[LDA on PBEsol geometries] elemental tantalum (Im-3m), randomly distributed Mg_Ta substitutional defects, N_defects/N_sites = 3.0/100: density of states at the Fermi level = 1.2 states/(eV atom)
[r²SCAN+rVV10//rev-vdW-DF2] solid C3H9BF3P (SMILES C[P+](C)(C)[B-](F)(F)F), molecular crystal, space group P21/m, 2 formula units per primitive cell (remark: the same calculation in rev-vdW-DF2 missed its lab check on differences between like compounds): static sublimation energy (no vibrations) = 107.4 kJ/mol, sublimation enthalpy at 298 K = 100.7 kJ/mol
[DFT-HSE06] O vacancy near the amorphous ZrO2/amorphous Al2O3 interface, 3.2 Å from interface 1 in a-ZrO2, coordinated by 3 Zr (remark: one site in one model; the glass itself may hold the carrier; a lower structure may be missing; this method missed its lab check): transition level above valence band of amorphous ZrO2 (+2/0) = 4.40 eV, transition level below conduction band of amorphous ZrO2 (+2/0) = 0.67 eV, transition level above valence band of amorphous Al2O3 (+2/0) = 4.43 eV, transition level below conduction band of amorphous Al2O3 (+2/0) = 1.01 eV
[HSE06 on r²SCAN+rVV10 geometries] monoclinic (P21/c) HfO2 with Ba on 6.25% of the cation sites and compensating vacancies on 3.12% of the O sites, clamped to the polar phase's (111) plane at -2% biaxial strain, in its own lowest orientation, one quasi-random Hf30Ba2O62 cell (remark: not checked against measurements; the monoclinic phase is strongly distorted): calculated band gap (counting any defect levels) = 5.49 eV
[DFT-r2SCAN] V_Ga near the SiO2/(1-100)-oriented GaN interface, interface 2, 3.4 Å into GaN, 4×N coordination (remark: one site in one model; shallow levels aren't counted; the defect moves or rebonds away from this site): stable charge with the Fermi level at the VBM of GaN = 3 e, stable charge with the Fermi level at the CBM of GaN = -3 e
[r²SCAN+rVV10] otherwise H-terminated Si0.25Ge0.75(001)-(2×1), band of the wag of BH2 bonded to two Si (one mode per cell) at the reacting site after the step B2H6(g) → BH3* + BH3(g) (at the two atoms of one dimer (bare Si and bare Si)), A_cell = 2.5 nm² (remark: not checked against measurements; the product may have lower forms): infrared intensity (per cell, field normal to the surface) = 2.6 km/mol
[DFT-PBEsol] (101)-oriented alpha-cristobalite SiO2 with 4.9 Q3 Si-OH surface sites per nm², band of the Hf-O stretch of O bonded to Hf and Zn (mixed with the motion of the slab's own bonds; one mode per cell) at the reacting site after the step Hf-O-H* + ZnEt2 → Hf-O-ZnEt* + C2H6 (earlier: HfCl4 binds at O-H and loses Cl as HCl, then H2O replaces the grafted group's Cl with OH, releasing HCl (three times)), A_cell = 1.6 nm² (remark: such values missed their lab check in r2SCAN+rVV10; another conformer than in r2SCAN+rVV10; the product may have lower forms; less sure, as it couples to atoms that were held): harmonic wavenumber = 655 cm-1
[ωB97X-D3(BJ)] the transition state of the gas-phase ligand exchange HfCl4 + SiF4 → HfCl3F + SiClF3, singlet path: Si-Cl distance (forming bond) = 2.32 Å, Si-Cl Mayer bond order (forming bond) = 0.68
[r²SCAN+rVV10] cation-codoped polar orthorhombic HfO2 containing Sr (3.12% of cation sites) and Mo (3.12% of cation sites), σ = 0, Hf30SrMoO64 SQS (one configuration), homogeneous P reversal through Pbcm, O anions traversing the metal planes: volume per cation site (at the transition state) = 32.64 Å³, calculated band gap (at the transition state) = 2.06 eV
[DFT-r2SCAN] titanium(IV) oxide (I41/amd), anatase, shear system (010)[100], all other stress components zero: strain normal to the plane (at 1.4% shear strain) = 0.0 %, strain normal to the plane (at 3.5% shear strain) = 0.0 %, strain normal to the plane (at 7% shear strain) = -0.1 %, strain normal to the plane (at 10.5% shear strain) = -0.1 %, strain normal to the plane (at 14% shear strain) = -0.2 %
[r²SCAN on HSE06 geometries] diamond (carbon), complex of a substitutional N atom and a substitutional N atom (N_C–N_C), charge +1, spin 1/2, about D3d symmetry, nucleus: C with 4 C at 1.53 to 1.55 Å, 2.51 Å from the atom with the most spin, mean of 12 alike: net spin on the atom (in its Voronoi cell) = 0.004 electrons
[DFT-HSE06] magnesium monoxide, complex of Ga substituting for Mg and Ga substituting for Mg (Ga_Mg–Ga_Mg), charge -1, spin 1/2, about C2h symmetry, nucleus: Mg with 6 O at 2.01 to 2.12 Å, 4.24 Å from the atom with the most spin, mean of 4 alike (remark: this charge is never the stable one; the isotropic part lacks core polarization): principal ²⁵Mg hyperfine value (smallest in size) = -2.23 MHz, principal ²⁵Mg hyperfine value (middle in size) = -2.25 MHz, principal ²⁵Mg hyperfine value (largest in size) = -2.90 MHz
[ωB97X-D3(BJ)] Al(C2H5)(NH2)2 + NH3 → Al(NH2)3 + C2H6 TS (protolysis, gas phase), singlet-state reaction: H-C distance (forming bond) = 1.45 Å, H-C Mayer bond order (forming bond) = 0.39
[RPBE//rev-vdW-DF2] SiH3N(CH3)2* → SiH2N(CH3)2* + H* on Cl-precovered, Si-terminated NiSi2(111) (8.7 Cl/nm²), lateral cell area: 1.15 nm² (remark: the surface itself rearranges; the layer rearranges into a higher form than its reference, and a lower one may exist; it binds differently on the clean surface): energy of the transition state less that on the clean surface, both relative to the gas = 2.01 eV
[DFT-HSE06] h-BN (P63/mmc), O on N's site next to interstitial H, at the measured lattice, charge +1, Cs symmetry, local vibrational mode: the only one, mainly a stretch of B-H: harmonic wavenumber (96-site cell, one k-point) = 1592 cm-1
[LAK on r²SCAN geometries] amorphous In-Zn mixed oxide with a molar In-to-Zn ratio of 1:2, In atom (bonded to 6 O at 2.06 to 2.22 Å), quenched sample no. 5, free of defects (remark: such values missed their lab check, which had only other elements; a learned potential made the glass): quadrupole coupling C_Q of ¹¹⁵In = -158 MHz